DFT results

Q: What does GW (G0W0@r²SCAN) give for calcium metaniobate (C2/m)?
A: The theoretical smallest valence-to-conduction band gap at the same k-point is 5.700 eV.

Task: estimate the r²SCAN result for Sc2CH2 (P-3m1) (+1% biaxial strain in the (0001) plane, other dimensions held).
Answer: mean nearest-neighbor separation 2.166 Å, minimum distance from Sc to its nearest neighbors 2.129 Å and distance from scandium to the furthest atom in its first coordination sphere 2.317 Å

Q: What does GGA-PBEsol give for Al3NiRu2 (Cmmm)?
A: The mean atomic volume is 13 Å3/atom.

Q: What does PET-MAD-S 1.6 (machine-learned potential) give for AuPO4 (I-4)?
A: The Hill-averaged shear modulus G_H is 49.01 GPa, the modulus of elasticity (Hill average) is 118.5 GPa, the elastic stiffness constant C11 is 246.2 GPa, the elastic stiffness constant C12 is -53.96 GPa, the elastic stiffness constant C13 is 46.17 GPa and the elastic stiffness constant C33 is 73.82 GPa.

Experimentally, Sc2S3 (Fddd) has a formation enthalpy of -1171.5 kJ/mol, or -2.4284 eV/atom (298 K).
Task: estimate the LAK result for Sc2S3 (C2/c) (remark: doubtful: it includes the strain energy of another functional's geometry).
Answer: formation enthalpy -2.2 eV per atom

Q: What does GGA-PBEsol give for BaSrIn (F-43m)?
A: The bulk resistivity at room temperature is 77 micro-ohm cm.

Task: estimate the PET-OMAD-S (machine-learned potential) result for AlCdRh2 (Fm-3m).
Answer: formation enthalpy -0.5 eV per atom

Task: estimate the SevenNet-0 (machine-learned potential) result for AlMo3Zr2 (R-3m).
Answer: bulk modulus K 166 GPa